Calculated properties

At the SevenNet-l3i5 (machine-learned potential) level, the lanthanum indium gallium oxide La2InGaO6 [C2/m, No. 12] (remark: doubtful: the cell and its end members may not have kept one structure) shows an energy of mixing from LaInO3 and LaGaO3 in the Imma structure of 11.55 meV/atom.